DFT results

formula, functional, "F–Si distance in the transition state, breaking bond [angstrom]", "rigid-slab imaginary frequency at the first-order saddle point, given as a positive number [cm^-1]", net adsorbate charge at the transition state from Bader analysis [e], zero-point vibrational energy correction to the forward reaction barrier [eV]
"elementary step SiClF2* → SiClF* + F* on the Si-terminated ZrSi2(021) surface, axes c < a < b", rev-vdW-DF2, 2.25, 76, -0.93, -0.04